DFT results

1. Ca2SmNi2 in C2/m: GGA-PBEsol ΔEf -0.2 eV/atom
2. CsBaInTe3 in P21/m: LDA ΔEf -1.0 eV/atom
3. Na6MgCl8 in Fm-3m: r²SCAN+rVV10 ΔEf -2.2 eV/atom
4. Ba4NTe2F in P4mm: r²SCAN+rVV10 ΔEf -2.0 eV/atom